Computed values

compound & space group & case & functional & remark & result & lab value \\
\hline
Li2HfTeO6 & R3, #146 & - & DFT (PBEsol) & doubtful: two programs disagree under PBEsol & hole mass (harmonic mean over directions) 2.443 m_e & - \\
anatase TiO2 & I41/amd & - & PBEsol0 & - & computed band gap 4.21 eV & band gap = 3.2 eV (anatase, bulk value) \\
Al2Ni & Immm & - & MACE-MPA-0 (machine-learned potential) & doubtful & formation energy -0.38 eV/atom & - \\
In2Al2NAs3 & Pm, #6 & - & optB88-vdW & - & density of states within about 0.2 eV of the Fermi level 0.083 states/eV per atom & - \\
MgMnSe2 (magnesium manganese selenide) & P-4m2, #115 & - & hybrid DFT (HSE06) & - & computed band gap 3.41 eV & - \\
ordered CuIn0.5Ga0.5O2 & P-3m1, #164 & sheared by +4.5% between the [11-20] and [1-100] axes & DFT (PBEsol) & - & energy relative to the unstrained cell 3.970 meV/atom; shear stress 2.291 GPa & - \\
Sc5GaN6 (scandium gallium nitride) & C2/m, #12 & - & DFT (PBEsol) & - & density 4.791 g/cm³; mean distance to the nearest neighbour 2.204 Å; lattice constant a 10.37 Å; lattice constant b 3.140 Å; lattice constant c 8.928 Å; β of the conventional cell 115.5 ° & - \\
FeCo2NiB4 (iron cobalt nickel boride) & Pm, #6 & +1% equibiaxial strain in (010) & MS2 & doubtful & density of states within about 0.2 eV of the Fermi level 0.247 states/eV per atom & - \\
PbCaRu2O6 (lead calcium ruthenium oxide) & I-42m, #121 & - & DFT (LDA) & - & density of states within about 0.2 eV of the Fermi level 0.753 states/eV per atom; spin polarisation near the Fermi level -16.00 %; largest spin moment on one atom 0.163 μB & - \\
CdBeSeTe & P3m1, #156 & - & PET-OMAD-S (machine-learned potential) & - & formation energy -0.34 eV/atom & - \\
ordered MoS0.75Te1.25 & Cm, #8 & -3.6% axial strain in the [010] direction & HSE03 & - & computed smallest direct gap 1.135 eV & - \\
Ba2Pd4PBi3 & P4mm & - & DFT (PBE) & - & density 8.537 g/cm³; mean distance to the nearest neighbour 2.844 Å; lattice constant a 4.538 Å; lattice constant c 12.83 Å; mean distance from the Bi site to its 5 nearest neighbours 2.882 Å & - \\
HfPtS4 (hafnium platinum sulfide) & P2/m, #10 & - & PET-OMAD-S+D3(BJ) (machine-learned potential) & - & lowest optical phonon at the zone centre (negative if imaginary) -72.14 cm⁻¹ & - \\
GaSbSeTe2 & R3m, #160 & - & PBE+D3(BJ) & - & formation energy -0.21 eV/atom & - \\
ScInNb2S4Se4 & - & freestanding sheet & DFT (PBEsol) & - & work function 5.62 eV & - \\
Cu2InScO4 (copper indium scandium oxide) & C2/m, #12 & - & MACE-MPA-0 (machine-learned potential) & - & shear modulus (Hill average) 34.54 GPa; Young's modulus (Hill average) 94.45 GPa; Poisson's ratio (Hill average) 0.367; longitudinal speed of sound in a polycrystal 5.573 km/s; transverse speed of sound in a polycrystal 2.554 km/s; elastic Debye temperature 357.7 K & - \\